cobalt aluminum oxide (CoAl₂O₄) [Fd-3m] by a test of r²SCAN's magnetic order (no splitting calculated) (remark: not an altermagnet) -> average altermagnetic spin splitting (HSE06) 0.000 eV
vanadium fluoride (V₂F₇) [C2/c] by HSE -> average altermagnetic spin splitting (HSE06) 0.025 eV